{"formula": "K2FeGeTe4", "sg": "I-42m, #121", "xc": "r²SCAN+rVV10", "Vzz(Ge) [×10²¹ V/m²]": -0.57, "EFG asymmetry parameter η at the Ge site": 0.85, "absolute value of eQV_zz/h at the germanium nucleus [MHz]": 2.68, "highest NQR transition frequency for Ge [MHz]": 0.420, "Vzz(Te) [×10²¹ V/m²]": 52.7, "EFG asymmetry parameter η at the Te site": 0.21}